Nb4Al2C [Fd-3m] was studied in r²SCAN, where its reflectance (450 nm) equals 52 %, its reflectance (550 nm) equals 54 %, its reflectance (633 nm) equals 57 % and its reflectance (650 nm) equals 57 %.

Within r²SCAN, YCo2GeSi [I4mm, No. 107] is found to have a reflectance (450 nm) of 45 %, a reflectance (550 nm) of 38 %, a reflectance (633 nm) of 47 % and a reflectance (650 nm) of 49 %.

Mg2Rh2In [Immm, No. 71] was studied in r²SCAN, where its reflectance (450 nm) equals 49 %, its reflectance (550 nm) equals 56 %, its reflectance (633 nm) equals 57 % and its reflectance (650 nm) equals 57 %.

Within r2SCAN+rVV10, IrTe2S6 [C2/m] is found to have a reflectance (450 nm) of 39 %, a reflectance (550 nm) of 37 %, a reflectance (633 nm) of 33 % and a reflectance (650 nm) of 33 %.